First-principles data

Crystal	Case	Method	Remark	Shortest Si–N bond length [Å]	max. Si-N bond distance [Å]	Si–I bond length to the adsorbate [Å]
amorphous Si3N4 bearing 4.3 NH2 groups and 4.3 NH groups per square nanometer	surface Si atom (bonded to 3 N, and to I of the adsorbate; 1.5 Å below the adsorbate-free surface's top heavy atom) beside reacted HfI4 (split into HfI3 (on N) and I (on Si)), at a coverage of 0.86/nm²	r2SCAN+rVV10	one small patch, and a learned potential made the glass; the surface is metastable, as it has a lower form; other products may be lower	1.71	1.88	2.46